- InGaZnO4 (amorphous, quench rate = 270 K/ps), Ga atom (bonded to 4 O at 1.83 to 1.91 Å) (the lower in coupling of 2 such), defect-free, quenched sample 7: LAK on r2SCAN geometries (remark: such values missed their lab check; a learned potential made the glass) ⁷¹Ga C_Q 18.3 MHz